{"compound": "Cl diffusion along the coincidence interface of Rh(111) with TiN(001)", "system": "matched at 16:11 surface cells, rotated by 4.3°, TiN strained by 2.4% and -0.8%", "method": "RPBE", "remark": "the same calculation in r2SCAN missed its lab check; an idealized interface", "activation energy for migration of the Cl–vacancy pair on Rh sites along [-101] [eV]": 1.82, "activation energy for migration of the Cl–vacancy pair on Rh sites along [1-21] [eV]": 1.82}